Calculated properties

1. W$_{3}$Cr [Fm-3m, no. 225], (110) face, 6.5 Å film: r²SCAN mean distance to the nearest neighbour 2.617 Å, distance between the film's outermost nuclei 4.318 Å, shortest distance between two atoms 2.582 Å
2. β-FeB [Pnma], (001) surface, 5.9 Å film: GGA-PBEsol mean distance to the nearest neighbour 1.894 Å, distance between the film's outermost nuclei 4.898 Å, shortest distance between two atoms 1.678 Å
3. V3PtN [C2/m], (100) surface, 17.6 Å film: r²SCAN mean distance to the nearest neighbour 2.098 Å, distance between the film's outermost nuclei 15.55 Å, shortest distance between two atoms 1.922 Å
4. LaZnAl [Imm2], (100) surface, 9.2 Å film: r²SCAN mean distance to the nearest neighbour 2.831 Å, distance between the film's outermost nuclei 7.142 Å, shortest distance between two atoms 2.643 Å